First-principles data

We ran r2SCAN+rVV10 on a (0001)-oriented rhombohedral Bi2CdTe4 surface (R-3m) and found that its surface energy is 0.16 J/m². We ran PBEsol on a (311)-oriented cubic AgDyRhSc surface (F-43m) and found that its surface energy is 1.39 J/m². When a (12-32)-oriented rhombohedral InLu3O6 surface (R-3) is calculated with r2SCAN, the surface energy is 1.56 J/m². When a (100)-oriented monoclinic DyS2 surface (P21/c) (different surface termination) is calculated with r2SCAN+rVV10, the surface energy is 0.90 J/m². When a (111)-oriented orthorhombic BaBi4O15Sn4 surface (Cmc21) is calculated with r2SCAN (remark: may be polar), the surface energy is 0.96 J/m². We ran r2SCAN on the (110) surface of CsHgAlTe3 (C2/c) and found that its surface energy is 0.21 J/m². When a (11-1)-oriented monoclinic CaO6SbSr2 surface (P21/c) is calculated with r2SCAN, the surface energy is 0.79 J/m². When a (100)-oriented cubic perovskite O3SrTa surface is calculated with r2SCAN, the surface energy is 1.17 J/m². We ran r2SCAN on the (20-21) surface of MnS (P63/mmc) and found that its surface energy is 0.72 J/m². When a (210)-oriented tetragonal Te4TlY surface (P4/mcc) is calculated with r2SCAN+rVV10 (remark: perhaps lowered by a distortion), the surface energy is 0.49 J/m². When a (001)-oriented triclinic F7PSi surface (P1) is calculated with r2SCAN+rVV10, the surface energy is 0.11 J/m². We ran r2SCAN on a (111)-oriented tetragonal AuCaSi3 surface (I4mm) and found that its surface energy is 0.81 J/m². When a (201)-oriented monoclinic ordered NaGa0.5Al0.5Sn2 surface (P21) is calculated with r2SCAN, the surface energy is 0.59 J/m². We ran r2SCAN on a (011)-oriented orthorhombic CoNaO4Pd surface (Imma) (nonmagnetic calculation) and found that its surface energy is 1.55 J/m². When a (331)-oriented c-AsB surface is calculated with r2SCAN+rVV10 (remark: may be polar), the surface energy is 2.11 J/m². We ran r2SCAN on a (100)-oriented orthorhombic HfO4Yb2 surface (Pbam) and found that its surface energy is 1.19 J/m². We ran r2SCAN on the (110) surface of CsAgGe2Cl6 (Pa-3) and found that its surface energy is 0.10 J/m². When a (110)-oriented monoclinic Cs2Mo3O12Ti surface (C2) is calculated with r2SCAN, the surface energy is 0.22 J/m². We ran r2SCAN on a (10-14)-oriented rhombohedral B2CaGeO6 surface (R-3) and found that its surface energy is 0.81 J/m². We ran r2SCAN on a (201)-oriented orthorhombic Ag5Au5Rb2 surface (Pmmm) and found that its surface energy is 0.66 J/m². When a (110)-oriented cubic MoTcW2 surface (Fm-3m) is calculated with PBEsol, the surface energy is 3.22 J/m². When a (10-10)-oriented hexagonal SiW surface (P-6m2) is calculated with r2SCAN, the surface energy is 2.64 J/m². When the (110) surface of OsSb2 (Pnnm) is calculated with r2SCAN, the surface energy is 1.41 J/m². We ran r2SCAN on a (01-12)-oriented rhombohedral F6MgSi surface (R-3) and found that its surface energy is 0.51 J/m². When a (010)-oriented monoclinic GaRh3S6 surface (P21) is calculated with r2SCAN, the surface energy is 0.73 J/m². We ran r2SCAN on a (001)-oriented monoclinic IrO4Sr surface (Cm) (remark: may be polar) and found that its surface energy is 0.44 J/m². When a (110)-oriented tetragonal GeO4Ti surface (I41md) is calculated with r2SCAN, the surface energy is 0.96 J/m². We ran r2SCAN on the (101) surface of NiCuAl4 (P4/mmm) (no spin) and found that its surface energy is 1.50 J/m². We ran r2SCAN on the (20-21) surface of kotulskite (PdTe) (P63/mmc) and found that its surface energy is 0.47 J/m². We ran r2SCAN on a (11-20)-oriented rhombohedral Ge2Ni10O16Sb surface (R-3m) and found that its surface energy is 1.09 J/m². When a (100)-oriented sulvanite-type Cu3TaTe4 surface is calculated with r2SCAN+rVV10, the surface energy is 0.55 J/m². When a (110)-oriented orthorhombic Ga2O4Sr surface (Pnma) is calculated with r2SCAN, the surface energy is 1.18 J/m².